Computed values

GaFe3Rb4O8 in Cc by r2SCAN+U → volume 16.6 Å³/atom
WFe2O6 in Cc by r2SCAN+U, by a search for non-collinear orders → net moment with spins free to turn 0.00 μB per formula unit
SnYON in R3m by r2SCAN+rVV10 → bulk modulus 49 GPa
LaThCo2Ni8 in P6/mmm by DFT-PBEsol → volume 13.5 Å³/atom
Ba3HfO5 in Amm2 by DFT (r2SCAN) → magnetic moment 0.00 μB/atom
Ta17CrN9 in Cm by DFT (r2SCAN) → bulk modulus 281 GPa
ZrP2S6 in P4_2/m by DFT (r2SCAN) → magnetic moment 0.00 μB/atom
Fe2AlSn in P6mm by DFT (r2SCAN) → density 6.49 g/cm³, energy above competing phases 132 meV/atom, cohesive energy 4.08 eV/atom, states at Fermi level 0.34 per eV per atom
CaSiO2 in P2_1 by DFT (r2SCAN) → formation energy -2.84 eV/atom
rocksalt cobalt(II) oxide, transition: Néel by HSE06 fit to orders → mean-field Néel temperature by the fit to orders in HSE06 342 K, Curie-Weiss temperature by the fit to orders in HSE06 -171 K, magnon bandwidth by the fit to orders in HSE06 67 meV, magnon speed by the fit to orders in HSE06 19.0 km/s [experiment: Curie-Weiss temperature = -330 K (fcc magnetic ion lattice)]
Bi6MnMg10Te2 in P3m1 by r2SCAN+rVV10 → largest atomic moment 4.33 μB, magnetisation 0.00 T, lead of parallel spins over the best other order -70 meV per magnetic atom
W3Nb3Ca2O18 in P-3m1 by DFT (r2SCAN) → bulk modulus 84 GPa
Zr2Zn in I4/mmm by DFT (r2SCAN) → density 6.72 g/cm³, cohesive energy 4.48 eV/atom, states at Fermi level 0.945 per eV per atom
Be4SnS4 in R-3m by r2SCAN+rVV10 → formation energy -1.03 eV/atom
Ti2Zn3Si in Pmm2 by DFT (r2SCAN) → volume 14.7 Å³/atom
Mn3ZrSi8B48 in Pm by DFT (r2SCAN) (remark: the magnetic order is undecided) → magnetic moment 0.05 μB/atom